Computed values

r²SCAN predicts that the (110) surface of gamma-CuBr (F-43m) (8.1 Å film) has a surface energy of 0.1 J/m².
PBE gives the (10-11) surface of Ta2VN3 (P-62m) (7.2 Å film) (remark: doubtful: it includes the strain energy of another functional's geometry) a surface energy of 2.4 J/m².
WC predicts that the (100) W2Mo3 surface (C2/m, #12) (19.4 Å thick) (remark: doubtful: it includes the strain energy of another functional's geometry) has a surface energy of 3.3 J/m².
PBE gives the (11-20) HgZnSSe surface (P3m1, #156) (6.0 Å thick) (remark: doubtful: it includes the strain energy of another functional's geometry) a surface energy of 0.2 J/m².
PET-OMat-S (machine-learned potential) gives the (100) surface of GdNiSi (P4/nmm) (10.1 Å film) a surface energy of 1.1 J/m².
PET-OMat-S (machine-learned potential) predicts that the (010) MnNiP surface (Pnma, #62) (3.4 Å thick) has a surface energy of 1.7 J/m².
EAM (force field) gives the (001) surface of Co2NiCu2 (Immm) (18.6 Å film) a surface energy of 2.3 J/m².
LDA predicts that the (11-20) ZnSnSb2 surface (R3m, #160) (4.4 Å thick) has a surface energy of 0.5 J/m².
PBEsol gives the (110) zinc-blende HgTe surface (13.8 Å thick) a surface energy of 0.2 J/m².
PBEsol gives the (010) ZrMo2N3 surface (Cmc21, #36) (22.5 Å thick) a surface energy of 1.9 J/m².
EAM (force field) gives the (001) PdAu4 surface (C2/m, #12) (18.0 Å thick) a surface energy of 1.1 J/m².
PBEsol predicts that the (010) surface of MgZnO2 (Pmmn) (4.2 Å film) has a surface energy of 0.9 J/m².
PET-OMat-S (machine-learned potential) gives the (100) SnGeSiN4 surface (P21/m, #11) (14.2 Å thick) a surface energy of 1.6 J/m².
r²SCAN+rVV10 predicts that the (10-10) surface of Mg4PBr5 (P-62m) (20.4 Å film) (remark: doubtful: it includes the strain energy of another functional's geometry) has a surface energy of 0.2 J/m².
PBEsol predicts that the (0001) phenacite-type Ge3N4 surface (7.7 Å thick) has a surface energy of 2.2 J/m².
SevenNet-0 (machine-learned potential) gives the (11-20) Ga5PAs2Sb2 surface (R3m, #160) (4.1 Å thick) a surface energy of 0.3 J/m².
LDA predicts that the (11-20) Pb3S2Se surface (P-3m1, #164) (8.6 Å thick) (remark: doubtful: it includes the strain energy of another functional's geometry) has a surface energy of 0.4 J/m².
PBEsol gives the (100) YNi2B2C surface (I4/mmm, #139) (5.3 Å thick) a surface energy of 2.4 J/m².
r²SCAN predicts that the (11-20) Ca3S2Se surface (P-6m2, #187) (8.0 Å thick) has a surface energy of 0.8 J/m².
PBE gives the (001) pyrite-type PtP2 surface (Pa-3, #205) (11.4 Å thick) (remark: doubtful: it includes the strain energy of another functional's geometry) a surface energy of 1.5 J/m².
PW91 gives the (101) Hf2N2O surface (I4/mmm, #139) (3.7 Å thick) (remark: doubtful: it includes the strain energy of another functional's geometry) a surface energy of 1.0 J/m².
When Al (Fm-3m) is measured, the mean surface energy is 0.98 J/m² (solid-vapor surface). PET-OMat-S (machine-learned potential) gives the (10-10) surface of hcp Al (P63/mmc) (7.4 Å film) a surface energy of 0.8 J/m².
PBE gives the (100) surface of In2AlAs2Sb (Imm2) (4.4 Å film) a surface energy of 0.4 J/m².
PBEsol predicts that the (100) marcasite-type FeSe2 surface (Pnnm, #58) (21.2 Å thick) has a surface energy of 1.8 J/m².